Task: estimate the DFT-r2SCAN result for ZnSe (F-43m) with Sb on 3.12% of the Se sites (6.9×10²⁰ cm⁻³) (periodic array of neutral dopants, at the undoped r2SCAN lattice, site symmetry -43m, no spin-orbit coupling) (remark: not checked against measurements; another form is close in energy, and other methods may prefer it; its carriers are neither clearly free nor bound; the valence band edge is ill-defined).
Answer: calculated mean energy of the minority-spin Sb p level in the gap (above the valence band edge) 0.29 eV, calculated bottom of the minority-spin Sb p level in the gap (above the valence band edge) 0.09 eV, calculated top of the minority-spin Sb p level in the gap (above the valence band edge) 0.45 eV, filling of the minority-spin Sb p level in the gap 69 % and share on Sb of the minority-spin Sb p level in the gap 37 %